Computed values

Calculations on Y2NbO4N (No. 62) with the Bethe-Salpeter equation (on r²SCAN's bands) yield a BSE binding energy of the lowest singlet exciton of 0.859 eV, an energy of the first bright exciton relative to the lowest singlet exciton of 2 meV, an offset above S1 of the lowest singlet exciton that is not optically dark of 2 meV, a total oscillator strength per unit volume of the lowest-energy bright exciton of 2.81 per nm³, a polarization-maximized oscillator strength of the lowest bright excitonic transition of 8.4 per nm³ and a singlet–triplet energy gap ΔEST of 97.5 meV. With the Bethe-Salpeter equation (on r²SCAN's bands), we obtain for CaSO4·2H2O (C2/c) (gap: G0W0) a BSE binding energy of the lowest singlet exciton of 1.264 eV and an offset above S1 of the lowest singlet exciton that is not optically dark of 0.000 meV. With the Bethe-Salpeter equation (on r²SCAN's bands), we obtain for Sn(NH3)2Br2 (No. 44) a BSE binding energy of the lowest singlet exciton of 0.689 eV, an energy of the first bright exciton relative to the lowest singlet exciton of 0.000 meV, a total oscillator strength per unit volume of the lowest-energy bright exciton of 4.37 per nm³, a polarization-maximized oscillator strength of the lowest bright excitonic transition of 13.1 per nm³ and a singlet–triplet energy gap ΔEST of 360.9 meV. With the Bethe-Salpeter equation (on r²SCAN's bands), we obtain for Na3PO2S2 (trisodium dithiophosphate) (No. 42) (gap: G0W0) a BSE binding energy of the lowest singlet exciton of 1.539 eV, an energy of the first bright exciton relative to the lowest singlet exciton of 0.000 meV, a total oscillator strength per unit volume of the lowest-energy bright exciton of 0.27 per nm³, a polarization-maximized oscillator strength of the lowest bright excitonic transition of 0.8 per nm³ and a singlet–triplet energy gap ΔEST of 534.2 meV.